DFT results

| compound | space group | theory | remark | ΔE_mix vs. P4mm Ba2HfTiS6 and P4mm Ba2HfZrS6 [meV atom⁻¹] |
|---|---|---|---|---|
| ordered BaHf0.5Zr0.25Ti0.25S3 | I4mm | HSE06 | doubtful: it includes the strain energy of another functional's geometry | 5.294 |